Computed values

At the LAK on r2SCAN geometries level, an O atom (bonded to 1 Ga and 2 Zn; 3.68 Å from the defect) at an O vacancy (charge 0; the missing O was bonded to 2 In and 2 Zn; nearest metals In at 1.8 Å, In at 2.2 Å, Zn at 2.5 Å and Zn at 2.6 Å) in InGaZnO4 in a low-density amorphous state at 5.24 g/cm³ (remark: such values missed their lab check; a learned potential made the glass) shows a ¹⁷O C_Q of 4.77 MHz.